DFT results

| compound | space group | theory | remark | result |
|---|---|---|---|---|
| RbH2PO3S | Cm | MS0 | - | computed E_g 5.38 eV |
| Ag2TeBr6 | R-3 | rVV10 | doubtful | hole conductivity effective mass (directional harmonic mean) 0.981 m_0 |
| Ti2TaBi | P4/mmm | HSE12s | - | incompressibility 142 GPa |
| AlB4N3P2 | Imm2 | vdW-DF-cx | - | volume 9.4 A^3/atom |